[HSE] wurtzite GaN, N_{Ga} defect, net magnetization 1 μB (q = +1), 0 μB (q = 0) (remark: from an extrapolated curve; such barriers missed their lab check, and real ones can be far lower): classical barrier for hole capture at charge state 0 (configuration-coordinate diagram) = 0.70 eV
[HISS] low quartz (SiO₂), Se_{O} defect, spin-polarized, total moment 2 μB at charge state +2 and 1 μB at charge state +1, not the lowest-energy structure but a metastable one at charge state +2 (remark: the carrier changes its orbital on the way; one vibration describes it poorly; such barriers missed their lab check, and real ones can be far lower): classical barrier for hole capture at charge state +1 (configuration-coordinate diagram) = 0.30 eV, non-radiative hole-capture barrier by Marcus theory, starting from charge state +1 = 0.03 eV
[HSE] monoclinic ZrO2 (P21/c), Ca on Zr's site, net spin 0 μB at charge 0 and 1 μB at charge -1 (remark: one charge is never the lowest (negative U); the carrier changes its orbital on the way; one vibration describes it poorly; from an extrapolated curve; such barriers missed their lab check, and real ones can be far lower): classical e⁻ capture barrier (CCD curve crossing, q_initial = 0) = 0.04 eV, Marcus-theory energy barrier to electron capture, initial charge 0 = 0.01 eV
[r²SCAN] Si-I, Al_{Si}-Va_{Si} associate, net magnetization 1 μB (q = 0), 2 μB (q = -1) (remark: the spin is unsure; such barriers missed their lab check, and real ones can be far lower): classical e⁻ capture barrier (CCD curve crossing, q_initial = 0) = 1.79 eV, non-radiative hole-capture barrier by Marcus theory, starting from charge state -1 = 1.04 eV
[HSE] ordered Hf₀.₅Zr₀.₅O₂ (Pc), Pt_{Hf} defect, spin-polarized, total moment 0 μB at charge state -2 and 1 μB at charge state -3, not the lowest-energy structure but a metastable one at charge state -3 (remark: one charge is never the lowest (negative U); such barriers missed their lab check, and real ones can be far lower): classical e⁻ capture barrier (CCD curve crossing, q_initial = -2) = 0.06 eV, Marcus-theory energy barrier to electron capture, initial charge -2 = 0.06 eV
[HISS] monoclinic HfO2 (P21/c), interstitial F next to interstitial H, net spin 1 μB at charge -1 and 0 μB at charge -2, in a metastable form at charge -1 (remark: one charge is never the lowest (negative U); the pair isn't bound at some charges; the host also self-traps holes; such barriers missed their lab check, and real ones can be far lower): classical barrier for hole capture at charge state -2 (configuration-coordinate diagram) = 0.59 eV, non-radiative hole-capture barrier by Marcus theory, starting from charge state -2 = 0.21 eV
[DD-r²SCAN] α-Al2O3 (R-3c), Pd on Al's site, net spin 1 μB at charge -2 and 0 μB at charge -3 (remark: such barriers missed their lab check, and real ones can be far lower): classical e⁻ capture barrier (CCD curve crossing, q_initial = -2) = 0.03 eV, Marcus-theory energy barrier to electron capture, initial charge -2 = 0.04 eV
[HSE] β-Ga₂O₃, Va_{Ga} defect, 4-fold O-coordinated Ga site, mean distance 1.84 Å, total magnetic moment 2 μB for q = -1 and 1 μB for q = -2, metastable configuration for q = -1 (remark: one charge is never the lowest (negative U); the carrier changes its orbital on the way; the host also self-traps holes; from an extrapolated curve; such barriers missed their lab check, and real ones can be far lower): classical barrier for hole capture at charge state -2 (configuration-coordinate diagram) = 0.04 eV
[HSE] ZnGaInO₄ (P2/m), S_{O} defect, cation-ordered model, O sublattice site surrounded by 2 Ga + 2 Zn at 1.99 Å on average, spin moment 1 μB at charge +3 and 0 μB at charge +2, higher-energy local minimum at charge +3 (remark: one charge is never the lowest (negative U); an unsure charge correction; such barriers missed their lab check, and real ones can be far lower): classical e⁻ capture barrier (CCD curve crossing, q_initial = +3) = 1.06 eV, Marcus-theory energy barrier to electron capture, initial charge +3 = 0.97 eV, classical barrier for hole capture at charge state +2 (configuration-coordinate diagram) = 0.18 eV, non-radiative hole-capture barrier by Marcus theory, starting from charge state +2 = 0.17 eV
[DD-r²SCAN] β-Si₃N₄, N_{Si} defect, spin-polarized, total moment 1 μB at charge state 0 and 0 μB at charge state -1, not the lowest-energy structure but a metastable one at charge state 0 (remark: from an extrapolated curve; such barriers missed their lab check, and real ones can be far lower): classical barrier for hole capture at charge state -1 (configuration-coordinate diagram) = 0.65 eV
[DD-r²SCAN] zinc-blende SiGe (F-43m), B on Si's site next to a vacancy of Ge, an ordered alloy, net spin 1 μB at charge 0 and 0 μB at charge -1 (remark: the same atoms are lower as another defect; the spin is unsure; a lower electronic state was found; from an extrapolated curve; such barriers missed their lab check, and real ones can be far lower): classical e⁻ capture barrier (CCD curve crossing, q_initial = 0) = 2.21 eV
[r²SCAN] diamond-cubic Ge (Fd-3m), N on Ge's site next to Si on Ge's site, net spin 1 μB at charge 0 and 0 μB at charge -1 (remark: such barriers missed their lab check, and real ones can be far lower): classical barrier for hole capture at charge state -1 (configuration-coordinate diagram) = 0.02 eV
[HSE] MgO (Fm3̄m), P_{O} defect, net magnetization 1 μB (q = +4), 0 μB (q = +3) (remark: it has rearranged away from the named sites; one charge is never the lowest (negative U); an unsure charge correction; such barriers missed their lab check, and real ones can be far lower): classical barrier for hole capture at charge state +3 (configuration-coordinate diagram) = 0.00 eV, non-radiative hole-capture barrier by Marcus theory, starting from charge state +3 = 0.00 eV
[HSE] 4H-SiC (P63mc), interstitial B, net spin 1 μB at charge 0 and 0 μB at charge -1 (remark: one charge is never the lowest (negative U); such barriers missed their lab check, and real ones can be far lower): classical e⁻ capture barrier (CCD curve crossing, q_initial = 0) = 0.00 eV, Marcus-theory energy barrier to electron capture, initial charge 0 = 0.00 eV, non-radiative hole-capture barrier by Marcus theory, starting from charge state -1 = 0.63 eV
[r²SCAN] bixbyite In₂O₃ (Ia3̄), Bi_{In} defect, at the In site with 6 O neighbors (average distance 2.19 Å), spin moment 1 μB in the +1 charge state and 0 μB in the 0 charge state (remark: the host also self-traps holes; such barriers missed their lab check, and real ones can be far lower): classical barrier for hole capture at charge state 0 (configuration-coordinate diagram) = 0.10 eV, non-radiative hole-capture barrier by Marcus theory, starting from charge state 0 = 0.11 eV
[r²SCAN] wurtzite ZnO, Va_{Zn} defect, net magnetization 3 μB (q = +1), 2 μB (q = 0) (remark: one charge would lose its carrier to a band; depends on the cell's size; from an extrapolated curve; such barriers missed their lab check, and real ones can be far lower): classical e⁻ capture barrier (CCD curve crossing, q_initial = +1) = 1.60 eV